Calculations on the Ta interstitial (Ta_i) in monoclinic HfO2 (net spin 1 μB at charge 0 and 0 μB at charge -1) with HISS + one-dimensional multiphonon theory with HSE06 coupling (remark: such values missed their lab check badly, and real capture can be far faster) yield an electron trapping cross-section at room temperature, direct multiphonon mechanism, trap charge 0 before capture of 4.9e-15 cm².